Calculations on the reaction Hf(MeCp)2Me2 → C14H19Hf* + H* (by C-H scission; Hf(MeCp)2Me2 = dimethylbis(methylcyclopentadienyl)hafnium) at a full inhibitor layer of (dimethylamino)trimethylsilane (bound by SiMe3(NMe2) → SiC5H14N* + ½ H2; 2.0 per nm²), less one molecule per cell, on bare W(110) surface (at a gas pressure of 10 Pa, in a 1.48 nm² simulation cell) with transition-state theory on r2SCAN+rVV10 (remark: not checked against measurements; other bonds change too; with estimated vibrations) yield a lg(r$_{net}$ / s⁻¹) per site, competing pathways excluded, T = 150 °C of 4.1, a lg(r$_{net}$ / s⁻¹) per site, competing pathways excluded, T = 250 °C of 4.1 and a lg(r$_{net}$ / s⁻¹) per site, competing pathways excluded, T = 350 °C of 4.0.
Calculations on the reaction Ru(EtCp)(NC4H4) → Ru(EtCp)* + NC4H4* (Ru(EtCp)(NC4H4) = (ethylcyclopentadienyl)(pyrrolyl)ruthenium) on clean TiN (100) facet (at a gas pressure of 10 Pa, in a 1.16 nm² simulation cell) with transition-state theory on optB88-vdW//r2SCAN+rVV10 (remark: r2SCAN+rVV10 missed its lab check on sticking probabilities; a higher saddle may lie on the way; a lower, reacted state exists; an approximate top, which may be no true saddle; with estimated vibrations) yield an Arrhenius activation energy of the reaction from the adsorbed state at 250 °C of 1.06 eV, a log10[k(250 °C)/s⁻¹] for the adsorbed precursor state reacting of 3.0, a log10 of the reverse rate constant in s⁻¹ at 250 °C of -6.2 and a log10 of the reaction probability per impingement at T = 250 °C of -0.3.
With transition-state theory on r2SCAN+rVV10, we obtain for H2 adsorbed on a full inhibitor layer of thiophene (bound by thiophene → C4H3S* + ½ H2; 4.7 per nm²) on bare Cu(111) (1.48 nm² cell) (remark: this method missed its lab check on layers' densities and losses) a log₁₀ of the Arrhenius prefactor for desorption of the intact molecule, in s⁻¹, at 250 °C of 12.2, a log10[k$_{des}$,mol (s⁻¹)] at 150 °C of 12.7, a log10[k$_{des}$,mol (s⁻¹)] at 250 °C of 12.7, a log10[k$_{des}$,mol (s⁻¹)] at 350 °C of 12.6 and a log10[k$_{des}$,mol (s⁻¹)] at 450 °C of 12.5.
With transition-state theory on r2SCAN+rVV10, we obtain for the reaction O-H* + Ni(dmap)2 → O-Ni(dmap)* + Hdmap (Ni(dmap)2 = bis(1-dimethylamino-2-propoxo)nickel) on a-SiO$_2$ slab with 4.1 surface OH per nm² (at a gas pressure of 10 Pa, in a 1.45 nm² simulation cell) (remark: not checked against measurements; one patch of a glass that a learned potential made; the slab has a lower form; with estimated vibrations) an E$_a$ for desorption of the gaseous product (Arrhenius, 250 °C) of 1.47 eV, a log10(A$_{des}$ / s⁻¹) for the gaseous product at 250 °C of 19.8 and a log10 k$_{des}$ (k$_{des}$ in s⁻¹) for the gaseous product at 250 °C of 5.7.
With transition-state theory on r2SCAN+rVV10, we obtain for Mo(CO)6 adsorbed on a full inhibitor layer of benzenethiol (bound by PhSH → C6H5S* + ½ H2; 2.0 per nm²), less one molecule per cell, on bare Mo(110) surface (in-plane cell area 1.54 nm²) (remark: not checked against measurements; the adsorbed molecule has taken so much charge that it has all but reacted; with estimated vibrations) an Arrhenius activation energy E$_a$,des for desorption of the intact molecule, T = 250 °C of 5.36 eV, a log₁₀ of the Arrhenius prefactor for desorption of the intact molecule, in s⁻¹, at 250 °C of 20.5, a log10[k$_{des}$,mol (s⁻¹)] at 150 °C of -43.4, a log10[k$_{des}$,mol (s⁻¹)] at 250 °C of -31.1 and a log10[k$_{des}$,mol (s⁻¹)] at 350 °C of -22.9.
Calculations on the reaction O-[C3H9Si]* + GaMe3 → O-GaMe2* + [C3H9Si]Me (GaMe3 = trimethylgallium) at a full inhibitor layer of (dimethylamino)trimethylsilane (bound by SiMe3(NMe2) + H* → SiC3H9* + C2H7N; 2.5 per nm²) on amorphous HfO2 with 6.7 OH per nm² (1.19 nm² cell, gas at 10 Pa) with transition-state theory on optB88-vdW//r2SCAN+rVV10 (remark: not checked against measurements; one patch of a glass that a learned potential made; with estimated vibrations) yield a log10[k(250 °C)/s⁻¹] for the adsorbed precursor state reacting of -10.4.
Calculations on the reaction Ru(dmpd)2 → C14H21Ru* + H* (by C-H scission; Ru(dmpd)2 = bis(2,4-dimethylpentadienyl)ruthenium) on bare Pt(111) surface (in-plane cell area 1.07 nm²) with optB88-vdW//r2SCAN+rVV10 (remark: not checked against measurements; its electronic state is in doubt) yield a ΔE$_{rxn}$ (separated reactants → adsorbed products) of -1.75 eV.
With r2SCAN+rVV10, we obtain for bis(cyclopentadienyl)dimethylhafnium adsorbed on a full inhibitor layer of aniline (bound by aniline → C6H6N* + ½ H2; 1.9 per nm²) on bare Ru(0001) surface (in-plane cell area 1.57 nm²) (remark: not checked against measurements) a ΔE$_{ads}$ for the molecularly adsorbed state (negative = stable) of -0.94 eV.
With transition-state theory on ωB97M-V//r2SCAN+rVV10, we obtain for the reaction MoOCl3* + H2 → MoHCl3(OH)* on hydroxylated m-ZrO$_2$(-111) surface (bridging OH density 4.5 nm⁻²) with the adsorbed O-MoOCl$_3$* formed by O-H* + MoOCl$_4$ → O-MoOCl$_3$* + HCl (at a gas pressure of 10 Pa, in a 1.33 nm² simulation cell) (remark: not checked against measurements; the product can fall back, so it assumes a further step that takes 1 s; with estimated vibrations) a lg(r$_{net}$ / s⁻¹) per site, competing pathways excluded, T = 150 °C of -21.1, a lg(r$_{net}$ / s⁻¹) per site, competing pathways excluded, T = 250 °C of -16.6, a lg(r$_{net}$ / s⁻¹) per site, competing pathways excluded, T = 350 °C of -14.9 and a lg(r$_{net}$ / s⁻¹) per site, competing pathways excluded, T = 450 °C of -14.5.